DFT results

According to mBJ, Al$_4$PAs$_3$ (I-42m) has an orientationally averaged effective hole mass (harmonic average) of 0.336 mₑ.

According to PBE+D3(BJ), CdZnSi2O6 (R3) (remark: doubtful) has an orientationally averaged effective hole mass (harmonic average) of 2.067 mₑ.

At the AM05 level, WSnO$_5$ (Cc) (-3% [010] uniaxial strain) (remark: doubtful) shows an orientationally averaged effective hole mass (harmonic average) of 7.956 mₑ.

According to AM05, a sheet of Pb2SSe (remark: doubtful) has an orientationally averaged effective hole mass (harmonic average) of 0.214 mₑ.

At the PBE level, Zr$_3$HfO$_8$ (C222) (biaxial ε$_∥$ = +1.5%, (001) plane) (remark: doubtful) shows an orientationally averaged effective hole mass (harmonic average) of 2.048 mₑ.

According to GLLB-SC, a two-dimensional (2D) nanosheet of MoWTe$_4$ (uniaxial strain of +3% parallel to the shortest primitive vector) (remark: doubtful: the k-points may have missed a band edge, or a crossing of bands) has an orientationally averaged effective hole mass (harmonic average) of 0.506 mₑ.

At the LDA level, GeSiAs$_2$O (Cc) (biaxial ε$_∥$ = -1.2%, (100) plane) shows an orientationally averaged effective hole mass (harmonic average) of 0.462 mₑ.

At the r²SCAN+rVV10 level, h-BN (P6$_3$/mmc) (remark: doubtful) shows an orientationally averaged effective hole mass (harmonic average) of 0.965 mₑ.